Calculations on In2O3 (Ia-3) with Se on 4.17% of the O sites (1.9×10²¹ cm⁻³) (periodic array of neutral dopants, at the undoped r2SCAN lattice, no spin-orbit coupling) with r2SCAN meta-GGA (remark: not checked against measurements) yield a free carriers per dopant in the host bands of 0.00.
Calculations on GaP (F-43m) with 6.25% of the Ga atoms replaced by C (1.5×10²¹ cm⁻³) (non-SOC calculation, ordered array of neutral impurities, host at its undoped r2SCAN lattice constants) with TASK on r²SCAN geometries (remark: not checked against measurements; one dopant per cell can't show mixed charge states) yield a free carriers per dopant in the host bands of 0.00.
With TASK on r²SCAN geometries, we obtain for Y-doped β-Ga$_{2}$O$_{3}$ (C2/m, 8.33% of Ga sites substituted, 3.2×10²¹ cm⁻³) (r2SCAN cell dimensions of the dopant-free crystal, periodic neutral dopants on 6-coordinate sites with O ligands, spin-orbit effects excluded) (remark: not checked against measurements) a free carriers per dopant in the host bands of 0.00.
With TASK on r²SCAN geometries, we obtain for P63mc 4H-SiC with 1.56% substitution of Si by Mg (7.6×10²⁰ cm⁻³) (charge-neutral periodic doping, quasicubic site bonded to 4 carbon atoms, cell fixed to the undoped r2SCAN lattice, dopant site symmetry 3m, no spin-orbit interaction) (remark: not checked against measurements; another form is close in energy, and other methods may prefer it; one dopant per cell can't show mixed charge states) a free carriers per dopant in the host bands of 0.00.
With r2SCAN meta-GGA, we obtain for 4H-SiC (P63mc) with a substitutional Pb concentration of 1.3×10²¹/cm³ (2.78% of C lattice sites) (ordered array of neutral impurities on hexagonal (h) sites, 4 nearest-neighbor Si, pure host's r2SCAN lattice, local symmetry 3m, spin-orbit coupling neglected) (remark: not checked against measurements; another form is close in energy, and other methods may prefer it) a free carriers per dopant in the host bands of 0.00.
With LAK on r²SCAN geometries, we obtain for MgZnO2 (Pmc21) with Ge on 12.5% of the Mg sites (2.6×10²¹ cm⁻³) (ordered alloy, periodic array of neutral dopants, at the undoped r2SCAN lattice, no spin-orbit coupling) (remark: not checked against measurements; the host is distorted throughout the cell; one dopant per cell can't show mixed charge states) a free carriers per dopant in the host bands of 0.00.
Calculations on 4H-SiC (P63mc) with Cd on 6.25% of the C sites (3.0×10²¹ cm⁻³) (periodic array of neutral dopants, site beside 4 Si (hexagonal), at the undoped r2SCAN lattice, site symmetry 3m, no spin-orbit coupling) with LAK on r²SCAN geometries (remark: not checked against measurements; the structure may be peculiar to so small a cell; another form is close in energy, and other methods may prefer it; one dopant per cell can't show mixed charge states) yield a free carriers per dopant in the host bands of 0.00.
With r2SCAN meta-GGA, we obtain for GaAs (F-43m) with Sb on 3.12% of the As sites (6.9×10²⁰ cm⁻³) (periodic array of neutral dopants, at the undoped r2SCAN lattice, no spin-orbit coupling) (remark: not checked against measurements) a free carriers per dopant in the host bands of 0.00.
With r2SCAN meta-GGA, we obtain for P63mc 4H-SiC with 1.56% substitution of Si by Mn (7.6×10²⁰ cm⁻³) (charge-neutral periodic doping, quasicubic site bonded to 4 carbon atoms, cell fixed to the undoped r2SCAN lattice, dopant site symmetry 3m, no spin-orbit interaction) (remark: not checked against measurements; another form is close in energy, and other methods may prefer it; one dopant per cell can't show mixed charge states) a free carriers per dopant in the host bands of 0.00.
Calculations on HfS2 (P-3m1) with As on 2.08% of the S sites (6.2×10²⁰ cm⁻³) (bulk layered crystal, periodic array of neutral dopants, at the undoped r2SCAN+rVV10 lattice, no spin-orbit coupling) with TASK on r²SCAN+rVV10 geometries (remark: not checked against measurements; one dopant per cell can't show mixed charge states) yield a free carriers per dopant in the host bands of 0.00.
Calculations on GaAs (F-43m) at a substitutional B doping level of 6.9×10²⁰ cm⁻³ (Ga-site dopant fraction x = 3.12%) (non-SOC calculation, ordered array of neutral impurities, host at its undoped r2SCAN lattice constants) with HSE06 on r²SCAN geometries (remark: not checked against measurements) yield a free carriers per dopant in the host bands of 0.00, a calculated energy gap of the pure host crystal of 1.304 eV and a calculated lowest unoccupied minus highest occupied band energy in the doped supercell over the k-point set of 1.196 eV.
With r2SCAN meta-GGA, we obtain for GaSb (F-43m) with Tl on 3.12% of the Ga sites (5.5×10²⁰ cm⁻³) (periodic array of neutral dopants, at the undoped r2SCAN+rVV10 lattice, no spin-orbit coupling) (remark: not checked against measurements) a free carriers per dopant in the host bands of 0.00.